Simulation summary

r2SCAN run on monoclinic MgAu5 in #12 finished: formation energy from the elements = -0.3 eV per atom